C2Li in P6/mmm, No. 191 by DFT (PBE) → bulk modulus 201 GPa
AuCu2RbTe2 in C2/m, No. 12 by r2SCAN+rVV10 → bulk modulus 37 GPa
Al2CoTi in Cmcm, No. 63 by DFT (r2SCAN) → bulk modulus 142 GPa
NaS2Sn in R-3m, No. 166 by DFT (r2SCAN) → bulk modulus 47 GPa
Co3O6Te in C2/c, No. 15 by r2SCAN+U → bulk modulus 135 GPa
CsBr2F in P21/m by r2SCAN+rVV10 → bulk modulus 13 GPa
B2Ir3Sc in P6/mmm, No. 191 by DFT (r2SCAN) → bulk modulus 273 GPa
MgTaIrPt in Cm by DFT (r2SCAN) → bulk modulus 157 GPa